First-principles data

scalar-relativistic r2SCAN gives an isolated neutral Ar–Ca atom pair (lowest state identified, atoms colliding head-on, vs. initial relative kinetic energy) (remark: not checked against measurements) a distance of closest approach r_0 at E = 1000 eV of 0.4671 Å and a distance of closest approach r_0 at E = 3000 eV of 0.3031 Å.
RPBE//rev-vdW-DF2 predicts that an adlayer of N(CH3)2 on Si-terminated CoSi2(111) (1.12 nm² cell) (remark: not checked against measurements) has a mean energy of formation per adspecies at a surface density of 0.9 nm⁻², relative to CH4(g), NH3(g) and H2(g) of 2.14 eV, a mean energy of formation per adspecies at a surface density of 1.8 nm⁻², relative to CH4(g), NH3(g) and H2(g) of 2.20 eV, a mean energy of formation per adspecies at a surface density of 2.7 nm⁻², relative to CH4(g), NH3(g) and H2(g) of 2.26 eV, a mean energy of formation per adspecies at a surface density of 3.6 nm⁻², relative to CH4(g), NH3(g) and H2(g) of 2.39 eV, a mean energy of formation per adspecies at a surface density of 4.5 nm⁻², relative to CH4(g), NH3(g) and H2(g) of 2.58 eV and a mean energy of formation per adspecies at a surface density of 5.4 nm⁻², relative to CH4(g), NH3(g) and H2(g) of 2.88 eV.
r2SCAN gives a hydrogen interstitial complexed with an oxygen interstitial in Si (charge +1, Cs symmetry, local vibrational mode: the 4th highest of 4) a harm. freq. of 662 cm^-1 and a harmonic frequency ω with the defect oxygen atom labeled as ¹⁸O instead of ¹⁶O of 655 cm^-1.
PBE0-D3(BJ)//ωB97X-D3(BJ) gives the gas-phase ion-pair formation e⁻ + nHexNH2 → NH2CH2CH2CH2CH2⁺ (rearranged) + C2H5⁻ + e⁻ (parent molecule: hexylamine) (remark: not checked against measurements) a thermochemical threshold at 0 K of 9.16 eV.
vdW-DF2 predicts that BuSH adsorbed on bare Rh(111) (coverage 1.01 per nm², intact) (remark: the same calculation in r2SCAN+rVV10 missed its lab check; at best metastable, as a reacted form is lower in r2SCAN+rVV10) has an adsorption energy E_ads (negative = exothermic) of -0.91 eV.
transition-state theory on rev-vdW-DF2//r2SCAN+rVV10 gives the reaction H* + H* → H2(g) (recombinative desorption; both atoms leave one Ge atom) with both atoms from the first of two neighbouring top atoms that aren't dimerised (GeH-H and GeH-H) on H-covered Ge(001)-2×1, strained by −3.0% in its plane (2.41 nm² cell) (remark: r2SCAN+rVV10 missed its lab check on barriers) a log10 of the rate constant in s⁻¹ at 300 °C of 1.3, a log10 of the rate constant in s⁻¹ at 400 °C of 3.1 and a log10 of the rate constant in s⁻¹ at 500 °C of 4.5.
LC-ωPBE-D3(BJ)/SMD//B3LYP-D4 gives the reaction of NH2OH with Si(NH2)(NHSiH3)3 in water to give NH3 and Si(ONH2)(NHSiH3)3 (in pure water, 1 M undissociated molecules, continuum solvation only) (remark: checked against only a few measurements) a ΔG at 25 °C of -35.3 kJ/mol.
r2SCAN gives monoclinic (P21/c) Hf0.5Zr0.5O2 with Sr on 6.25% of the cation sites and compensating vacancies on 3.12% of the O sites (stress-free, one quasi-random Hf15Zr15Sr2O62 cell) (remark: not checked against measurements) a shortest lattice parameter of the pseudocubic cell of 5.140 Å, a pseudocubic lattice parameter b_pc, with a_pc ≤ b_pc ≤ c_pc of 5.244 Å and a longest pseudocubic axis of 5.324 Å.
r2SCAN gives Mg on Si's site next to N on O's site in α-quartz SiO2 (space group P3221) (charge +1, C1 symmetry, atom: the defect's N, with 1 O and 1 Si as neighbours) a ∠O–N–Si of 138 °.
ωB97M-V/SMD//B3LYP-D4 predicts that the cleavage of the Si–Si bond in the Si cluster model Si(SiH3)2(OH)-SiH3 by HF in water (3 additional explicit H₂O, etchant at 1 mol L⁻¹, associative reaction path) (remark: this method missed its lab check) has a ΔE_el(separated reactants → reactant complex) of -32.0 kJ/mol, an E_el(TS1) − E_el(separated reactants) for Si–F bond formation with 2 H transfers of 9.0 kJ/mol, an electronic energy of INT (adduct) relative to infinitely separated reactants of 4.0 kJ/mol, an electronic energy of the second transition state relative to the separated reactants (Si-Si breaks and 2 H transfers) of 42.4 kJ/mol and a relative electronic energy of the product complex (separated reactants set to zero) of -130.4 kJ/mol.
LAK on r2SCAN geometries gives an In atom (neighbours O at 2.09, 2.10, 2.12, 2.16 and 2.24 Å; nearest metal In at 3.16 Å; 5.02 Å from the defect) at an O vacancy holding one H (charge 0; as H on metal; the missing O was bonded to 2 In and 1 Ga; nearest metals In at 1.9 Å, In at 2.0 Å, Ga at 2.7 Å, In at 3.4 Å and In at 3.6 Å) in a-InGaO (In:Ga = 2:1) (remark: a learned potential made the glass; it may ionize in a larger cell; this form is never the stable one in HSE06) a s contribution to the local spin moment in the PAW sphere of 0.004 electrons, a p-orbital spin population in the atom's PAW sphere of 0.002 electrons and a l = 2 spin population in the atom's PAW augmentation sphere of 0.001 electrons.
HSE06 gives a native aluminum interstitial in AlN (charge +2, spin 1/2, about C3v symmetry, nucleus: N with 4 Al at 1.87 to 1.89 Å, 5.7 Å from the atom with the most spin, mean of 3 alike) (remark: this charge is never the stable one) a quadrupolar coupling constant C_Q for nitrogen-14 of -0.17 MHz, a quadrupolar asymmetry parameter η_Q of 0.24, a Voronoi spin population of the atom of 0.006 electrons, an atomic s spin population ρ_s (PAW sphere) of 0.001 electrons and a p-orbital spin population in the atom's PAW sphere of 0.003 electrons.